Calculated properties

cubic P2 Te3 Y4 (P-43m) was studied in r²SCAN, where its V/N equals 37.1 Å^3/atom.

tetragonal Cl6 P1 Rb1 Sn2 (P4/mmm) (+1.2% isotropic strain within the (100) plane) was studied in MACE-MPA-0 (machine-learned potential), where its V/N equals 33.2 Å^3/atom.